The reaction Si-N + H2 → Si-H + H-N of one molecule with one Si-N bond in Si2N2O glass (a single 1.69 Å bond taken as typical, Si under attack has 1 Si–O and 3 Si–N bonds, leaving N bridges 3 Si with angles of 90° and 156° to the attacked bond) was studied in PBE0-D3(BJ) on r2SCAN+rVV10 geometries (remark: barely checked against measurements; a learned potential made the glass; probably about 0.2 eV too low, to judge by coupled cluster on molecules; the attacked bond doesn't fully break), where its transition-state energy (relative to the free gas and the empty glass) equals 2.74 eV and its activation barrier (from the molecule's lowest state beside the bond) equals 2.51 eV. The reaction HfCp(NMe2)3 → Hf(C5H5)(NMe2)2* + NMe2* (HfCp(NMe2)3 = (cyclopentadienyl)tris(dimethylamido)hafnium) at a full inhibitor layer of butanal (bound by butanal → C4H7O* + ½ H2; 3.8 per nm²), less one molecule per cell, on bare Ru(0001) slab (cell footprint 1.57 nm²) was studied in optB88-vdW//r2SCAN+rVV10 (remark: not checked against measurements; from a constrained structure, not a true saddle; the inhibitors move aside, over an unknown barrier; the top may be a constrained point on the way into the layer), where its transition-state energy (relative to the separated reactants) equals 0.02 eV and its shift of the transition-state energy by the inhibitor (inhibited less uninhibited surface, each at its best site) equals 1.72 eV. Within optB88-vdW//r2SCAN+rVV10, the reaction [C4H10N]* + Ru(EtCp)2 → EtCp* + [C4H10N]Ru(EtCp) (Ru(EtCp)2 = bis(ethylcyclopentadienyl)ruthenium) at a full inhibitor layer of butylamine (bound by BuNH2 → C4H10N* + ½ H2; 6.1 per nm²), less one molecule per cell, on bare Cu(111) slab (cell footprint 1.48 nm²) (remark: not checked against measurements; a higher saddle may lie on the way; an inhibitor lifts off the surface, over an unknown barrier; from a constrained structure, not a true saddle; includes a rearrangement of the surface; the reference layer relaxed to a lower form; the top may be a constrained point on the way into the layer) is found to have a transition-state energy (relative to the separated reactants) of 1.69 eV and an activation barrier (from the adsorbed state) of 2.71 eV. The reaction Mo(C6H6)2 → Mo(C6H6)* + C6H6* at a full inhibitor layer of acetylacetone (enol) (bound by Hacac → C5H7O2* + ½ H2; 2.7 per nm²) on bare W(110) slab (cell footprint 1.48 nm²) was studied in r2SCAN+rVV10 (remark: not checked against measurements; a structure isn't fully relaxed; from a constrained structure, not a true saddle; the inhibitors move aside, over an unknown barrier), where its transition-state energy (relative to the separated reactants) equals 5.34 eV, its activation barrier (from the adsorbed state) equals 6.00 eV and its shift of the transition-state energy by the inhibitor (inhibited less uninhibited surface, each at its best site) equals 9.05 eV. Within r2SCAN on r2SCAN+rVV10 geometries, the reaction Si-F + NH3 → Si-NH2 + HF of one molecule with one Si-F bond in fluorinated silica glass (SiOF) at 7 at.% F (simulated as Si36F8O68) (one 1.58 Å bond chosen for a low-energy final state, first coordination shell 1 F + 3 O around the attacked Si and 1 Si around the leaving F) (remark: barely checked against measurements; the glass is a bond-switching model; probably about 0.2 eV too low, to judge by coupled cluster on molecules) is found to have a transition-state energy (relative to the free gas and the empty glass) of 0.87 eV and an activation barrier (from the molecule's lowest state beside the bond) of 0.97 eV. Within PBE0-D3(BJ) on r2SCAN+rVV10 geometries, the reaction Al-O + H2 → Al-H + H-O of one molecule with one Al-O bond in Al2O3 glass (search over bonds of this kind, lowest result) (remark: barely checked against measurements; a learned potential made the glass; probably about 0.2 eV too low, to judge by coupled cluster on molecules; the search is unsure in glasses with a metal; includes a lasting rearrangement of the glass) is found to have a transition-state energy (relative to the free gas and the empty glass) of 0.46 eV. The reaction O-H* + Ru(EtCp)2 → O-Ru(EtCp)* + EtCpH (Ru(EtCp)2 = bis(ethylcyclopentadienyl)ruthenium) at a full inhibitor layer of bis(dimethylamino)dimethylsilane (bound by SiMe2(NMe2)2 + H* → SiC4H12N* + C2H7N; 2.1 per nm²), less one molecule per cell, on amorphous SiO2 with 4.1 OH per nm² (1.45 nm² cell) was studied in HSE06-D3(BJ)//r2SCAN+rVV10 (remark: not checked against measurements; one patch of a glass that a learned potential made; the reference layer relaxed to a lower form; the slab has a lower form), where its transition-state energy (relative to the separated reactants) equals 1.37 eV, its activation barrier (from the adsorbed state) equals 2.41 eV, its reaction energy (from the separated reactants to the adsorbed products) equals 0.79 eV and its reaction energy (from the separated reactants to the separated products) equals 2.11 eV. Within PBE0-D3(BJ) on r2SCAN+rVV10 geometries, the reaction Si-N + NH3 → Si-NH2 + H-N of one molecule with one Si-N bond in hydrogenated amorphous silicon carbonitride (SiCN:H) with 39% H (modelled as Si36N22C28H54) (mean over 3 typical bonds) (remark: barely checked against measurements; the glass is a bond-switching model; probably about 0.2 eV too low, to judge by coupled cluster on molecules; at some sites the attacked bond doesn't fully break; at some sites a higher saddle may lie on the way) is found to have a transition-state energy (relative to the free gas and the empty glass) of 2.30 eV and an activation barrier (from the molecule's lowest state beside the bond) of 2.49 eV.